Computed values

| crystal | space group | system | method | remark | result |
|---|---|---|---|---|---|
| orthorhombic Ti9Se2(010) | #55 | film 15.3 angstroms in thickness | DFT (LDA) | - | density of electronic states g(E) within roughly 0.2 eV on either side of the Fermi level 1.283 states/eV per atom |
| cubic cobalt metal(111) | #225 | film 10.0 angstroms in thickness | DFT-PBE | - | density of electronic states g(E) within roughly 0.2 eV on either side of the Fermi level 1.106 states/eV per atom; spin polarisation near the Fermi level -72.74 %; largest single-site spin moment (m_max) 1.759 μB |
| tetragonal TiHfC2(110) | #123 | film 8.9 angstroms in thickness | PW91 | - | density of electronic states g(E) within roughly 0.2 eV on either side of the Fermi level 0.173 states/eV per atom |
| orthorhombic ruthenium monophosphide(100) | #62 | film 8.2 angstroms in thickness | DFT-PBEsol | - | density of electronic states g(E) within roughly 0.2 eV on either side of the Fermi level 0.790 states/eV per atom |
| orthorhombic W3Ti(010) | #65 | film 6.7 angstroms in thickness | DFT-PBE | - | density of electronic states g(E) within roughly 0.2 eV on either side of the Fermi level 1.119 states/eV per atom |
| cubic cerium monosulfide | #225 | - | revPBE | doubtful | density of electronic states g(E) within roughly 0.2 eV on either side of the Fermi level 2.107 states/eV per atom |
| WC-type chromium monocarbide(11-20) | #187 | film 4.0 angstroms in thickness | PW91 | doubtful | density of electronic states g(E) within roughly 0.2 eV on either side of the Fermi level 0.847 states/eV per atom |
| AuCu3-type lanthanum tristannide(111) | - | film 8.3 angstroms in thickness | DFT-PBE | doubtful | density of electronic states g(E) within roughly 0.2 eV on either side of the Fermi level 0.660 states/eV per atom |